[HSE] SnPb4Se5 [C2/m], (100) face, 18.6 Å thick film: ionization energy = 4.53 eV